Calculated properties

| Compound | Symmetry | Case | Theory | Remark | E_surf [J m-2] |
|---|---|---|---|---|---|
| (010)-oriented ordered In₀.₂₅Al₀.₇₅As surface | Cm, #8 | 4.1 Å thick | PET-OMat-S+D3(BJ) (machine-learned potential) | - | 0.73 |
| (010)-oriented ordered Ta₀.₄Nb₀.₆N surface | Amm2, #38 | 14.8 Å thick | WC | doubtful: it includes the strain energy of another functional's geometry | 3.52 |
| Mg2CdO3 | Immm | (010) surface, 4.4 Å film | MACE-MPA-0 (machine-learned potential) | - | 0.57 |
| (010)-oriented ordered Mg₀.₂₅Zn₀.₇₅O surface | Cm, #8 | 4.9 Å thick | rigid-ion Morse (force field) | - | 1.27 |
| (001)-oriented Cu₂F₅Li surface | Cmcm, #63 | 14.6 Å thick | PBEsol | - | 0.30 |
| tellurium (Te) | Pm3̄m, #221 | (111) surface, 14.5 Å thick | r2SCAN | doubtful: it includes the strain energy of another functional's geometry | 0.32 |
| (100)-oriented CoPd surface | C2/m, #12 | 17.4 Å thick | PET-OMat-S (machine-learned potential) | - | 1.52 |
| (100)-oriented Ni₂S₂Tl surface | I4/mmm, #139 | 5.6 Å thick | r2SCAN | doubtful: it includes the strain energy of another functional's geometry | 0.50 |
| zinc-blende InSb | F-43m | (110) surface, 9.1 Å film | PET-OMat-S (machine-learned potential) | - | 0.35 |
| (110)-oriented CoFe₄ surface | I4/m, #87 | 13.5 Å thick | PET-OMat-S (machine-learned potential) | - | 2.58 |
| (001)-oriented CrB-type calcium monosilicide surface | - | 5.8 Å thick | MACE-MPA-0 (machine-learned potential) | - | 0.83 |
| NiSi2 | Fm-3m | (111) surface, 6.2 Å film | PBE | doubtful: it includes the strain energy of another functional's geometry | 1.03 |